Computed values

| crystal | space group | method | remark | mixing enthalpy with respect to P63/mcm Ba₅As₃ and P63/mcm Ba₅P₃ [meV/atom] |
|---|---|---|---|---|
| Ba10AsP5 | Amm2 | PET-MAD-S 1.6 (machine-learned potential) | doubtful: the cell and its end members may not have kept one structure | 1.460 |